| compound | symmetry | method | remark | energy of formation [eV per atom] |
|---|---|---|---|---|
| HfV3C4 | Pm-3m | DFT (r2SCAN) | - | -0.59 |
| Be2Br3I | Cm | DFT-LDA | - | -1.19 |
| TaNbMo2C2 | P3m1 | DFT (r2SCAN) | - | -0.42 |
| MgLiAgTiSe4 | I-4 | DFT (r2SCAN) | - | -1.10 |
| Sn2GeSi7 | R3m | SevenNet-0 (machine-learned potential) | - | 0.10 |
| Cd2InPN4 | Pmn21 | DFT (r2SCAN) | - | -0.21 |
| Hg2SeS | P1 | DFT (r2SCAN) | doubtful: it includes the strain energy of another functional's geometry | -0.22 |
| CaRh2GaSi | I4mm | DFT (PBEsol) | - | -0.87 |
| NiYScSiO6 | R3 | DFT (r2SCAN) | - | -2.99 |
| Hf4NbWAl6 | C2/m | DFT (r2SCAN) | - | -0.32 |
| Co3Ag2Ni | C2/m | BEEF-vdW | - | 0.33 |
| Y3NiAg2 | P4/mmm | DFT (r2SCAN) | - | -0.33 |
| barium monoferrite (BaFe2S4) | - | hybrid DFT (HSE06) | - | -1.16 |
| Au2MgSiSe2Te2 | C2 | DFT (PBEsol) | - | -0.29 |
| K2InGaH4 | Amm2 | DFT-LDA | - | -0.27 |
| ZrSnTe | P4/nmm | PET-OMat-S (machine-learned potential) | - | -0.69 |
| Ta2SiP3 | P-4m2 | hybrid DFT (HSE06) | doubtful: it includes the strain energy of another functional's geometry | -0.69 |
| NaAlSn2O6 | R3 | PBEsol+D3 | doubtful: it includes the strain energy of another functional's geometry | -2.12 |
| Y5Ta2O12 | C2/m | WC | doubtful: it includes the strain energy of another functional's geometry | -3.52 |
| CaMgRh2N2 | P4/mmm | AM05 | doubtful: it includes the strain energy of another functional's geometry | -0.37 |
| MgHg2ZnTe4 | P3m1 | hybrid DFT (HSE06) | - | -0.54 |
| Ca2In2S5 | P-3m1 | r²SCAN+D3(BJ)-ATM | - | -1.57 |
| ScTiRh4Ge4 | Cmmm | DFT (r2SCAN) | - | -0.64 |
| SrAuAs | P-6m2 | PET-MAD-S 1.6 (machine-learned potential) | - | -1.05 |